First-principles data

an O vacancy with 2 N in place of 2 O beside it near the interface of orthorhombic Hf0.5Zr0.5O2(100) on amorphous SiO2 (0.7 Å into the orthorhombic Hf0.5Zr0.5O2 from interface 1) was studied in TASK (remark: one site in one model; involves a charge at which two N have bonded as N2 or its anion; the defect moves or rebonds away from this site; includes a wider rearrangement of the stack; its depth differs with its charge; the same calculation in HSE06 missed its lab check), where its thermodynamic transition level (+6/+4) with respect to the valence band maximum of orthorhombic Hf0.5Zr0.5O2 equals 1.48 eV.
Within HISS, an O vacancy with 2 N in place of 2 O beside it near the interface of orthorhombic Hf0.5Zr0.5O2(100) on amorphous Al2O3 (at a depth of 0.7 Å in amorphous Al2O3 from interface 1) (remark: one site in one model; the same calculation in HSE06 missed its lab check) is found to have a thermodynamic transition level (+2/0) with respect to the valence band maximum of orthorhombic Hf0.5Zr0.5O2 of 3.13 eV.